MoTlOCl₄ [C2, no. 5], +2% uniaxial strain along [001]; r2SCAN50; maximum spin magnetic moment on a single atom: 0.944 μ_B
Nb₂Pt₅Al [Pmmm, no. 47]; LDA; calculated energy band gap: 0.00 eV